Simulation summary

Within HSE06, a Si dopant on an Al site (Si$_{Al}$) (next to 1 As, 1 Ga and 2 P) in Ga$_5$Al$_3$P$_5$As$_3$ (P1) (substitution level 1/6) is found to have a theoretical largest spacing between adjacent energy levels near the Fermi level of 1.000 eV and a theoretical HOMO-LUMO gap of 0.000 eV.
Within HSE06, Rb$_2$LiVS$_4$ (Fddd) is found to have a theoretical largest spacing between adjacent energy levels near the Fermi level of 2.684 eV and a theoretical HOMO-LUMO gap of 2.684 eV.
Neutral Li at an interstitial site (Li$_{i}$) in SrSnF$_6$ (P312) (24-atom supercell) was studied in HSE06, where its theoretical largest spacing between adjacent energy levels near the Fermi level equals 7.165 eV and its theoretical HOMO-LUMO gap equals 0.000 eV.
Ag$_2$Ga$_2$S$_3$Te (C2) was studied in r²SCAN-L, where its theoretical largest spacing between adjacent energy levels near the Fermi level equals 1.149 eV and its theoretical HOMO-LUMO gap equals 1.149 eV.
Within HSE06, Cd substituting for Ga (site 1 of 2) in ScInGaN3 (C2/m) (1 in 4) is found to have a theoretical largest spacing between adjacent energy levels near the Fermi level of 2.084 eV and a theoretical HOMO-LUMO gap of 0.000 eV.
Within HSE06, a Sb dopant on a Mg site (Sb$_{Mg}$) in RbKMgCl$_4$ (I4mm) (substitution level 1/5) is found to have a theoretical largest spacing between adjacent energy levels near the Fermi level of 1.985 eV, a theoretical HOMO-LUMO gap of 1.940 eV, a net spin magnetisation per cell of 1 μ_B and a maximum site-projected spin moment of 0.401 μ_B.
A Mg dopant on an In site (Mg$_{In}$) (site 1 of 3) in In$_3$GaAl$_3$P$_7$ (R3m) (substitution level 1/9) was studied in optB88-vdW, where its theoretical largest spacing between adjacent energy levels near the Fermi level equals 0.992 eV and its theoretical HOMO-LUMO gap equals 0.000 eV.
CaI$_2$ (R$\bar{3}$m) was studied in BEEF-vdW, where its theoretical largest spacing between adjacent energy levels near the Fermi level equals 3.554 eV and its theoretical HOMO-LUMO gap equals 3.554 eV. In the lab, CaI2 (P-3m1) shows a band gap of 6.0 eV.
Ba substituting for La in LaSbO4 (C2/c) (1 in 8) was studied in DD-PBE0, where its theoretical largest spacing between adjacent energy levels near the Fermi level equals 3.268 eV, its theoretical HOMO-LUMO gap equals 0.681 eV, its net spin magnetisation per cell equals 1 μ_B and its maximum site-projected spin moment equals 0.368 μ_B.
A neutral Pd vacancy (V$_{Pd}$) in a sheet of PdGeSe$_4$ (36-atom supercell) was studied in r²SCAN+rVV10, where its theoretical largest spacing between adjacent energy levels near the Fermi level equals 0.468 eV and its theoretical HOMO-LUMO gap equals 0.000 eV.
Within HSE06, a Ge dopant on a Pb site (Ge$_{Pb}$) (next to 3 S and 3 Te) in Pb$_7$S$_2$Te$_5$ (P$\bar{1}$) (substitution level 1/14) (remark: doubtful: the cells may differ in a second way, such as a distortion that only some of them made, so their differences needn't come from the stated change) is found to have a theoretical largest spacing between adjacent energy levels near the Fermi level of 1.153 eV and a theoretical HOMO-LUMO gap of 1.153 eV.
Ga$_2$AlP$_2$As (Pmm2) was studied in evGW0@PBEsol, where its theoretical largest spacing between adjacent energy levels near the Fermi level equals 1.739 eV and its theoretical HOMO-LUMO gap equals 1.739 eV.
Within HSE06, a Bi dopant on a Se site (Bi$_{Se}$) in Cu$_2$GaAlSe$_4$ (I$\bar{4}$2m) (substitution level 1/16) (remark: doubtful) is found to have a theoretical largest spacing between adjacent energy levels near the Fermi level of 0.235 eV. Experiment gives undoped CuAl0.5Ga0.5Se2 (alloy) a band gap of 2.21 eV (single crystal, 10 K, from A exciton series, wavelength-modulated reflectivity).
Within LDA, ScAuO$_3$ (Cmmm) is found to have a theoretical largest spacing between adjacent energy levels near the Fermi level of 0.693 eV and a theoretical HOMO-LUMO gap of 0.693 eV.
A Zn dopant on an Al site (Zn$_{Al}$) (site 5 of 8) in Al$_2$PAs (P3m1) (substitution level 1/32) was studied in HSE06, where its theoretical largest spacing between adjacent energy levels near the Fermi level equals 2.249 eV and its theoretical HOMO-LUMO gap equals 0.000 eV.
A Mo dopant on a vanadium site (Mo$_{V}$) (site 2 of 2) in YInV$_2$O$_8$ (I$\bar{4}$m2) (substitution level 1/8) was studied in HSE06, where its theoretical largest spacing between adjacent energy levels near the Fermi level equals 4.045 eV and its theoretical HOMO-LUMO gap equals 0.000 eV.